First-principles data

## bare CoSi2(111), ending in a Si-Co-Si trilayer, surface Co atom (bonded to 7 Si, and to Si of the adsorbate; 0.5 Å below the adsorbate-free surface's top heavy atom) beside reacted SiH2Cl2 (split into ClH2Si (on Co and Si) and Cl (on Co and Si)), coverage 0.91 per nm²
r2SCAN+rVV10 results
remark: other products may be lower
d_min(Co–Si): 2.22 Å
maximum bond distance r_max(Co–Si): 2.44 Å
substrate–adsorbate bond distance d(Co–Si): 2.20 Å